When Ni3FeB4 [Pm] is calculated with PET-OMat-S (machine-learned potential), the min. optical phonon freq. at Γ (imag. as negative) is 182.6 cm⁻¹.